Computed values

Formula  Space group  Case  Functional  Remark  E_rel (reference: R3 ordering, 46% unlike pairs) [meV/atom]
Li2NbSbO6  R3  R3 order with 77% unlike pairs  r2SCAN  doubtful: it includes the strain energy of another functional's geometry  -25.30
BiNbLi2O6  R3  R3 ordering, 54% unlike pairs  PBEsol  -  41.69
CdZnSn2O6  R3  R3 order with 23% unlike pairs  PBE  -  59.69